Simulation summary

[RPBE] diffusion of the interstitial C along the Σ11 (113)[1-10] symmetric tilt grain boundary in fluorite NiSi2 (remark: not checked against measurements; some host atoms leave their sites in the lowest form): E_segr vs the same defect in bulk NiSi2 (<0 = bound) = -1.88 eV
[RPBE] diffusion of the interstitial N along the coincidence interface of Si-terminated NiSi2(111) with Ta-terminated WC-type TaN(0001), matched at 7:12 surface cells, rotated by 10.9°, TaN strained by -1% and -1% (remark: the same calculation in r2SCAN missed its lab check; an idealized interface): E_segr vs the same defect in bulk NiSi2 (<0 = bound) = -2.14 eV